Computed values

Cd$_3$ZnSe$_3$Te (space group Cm, #8) / DFT-PBEsol / volume: 28.0 Å³ per atom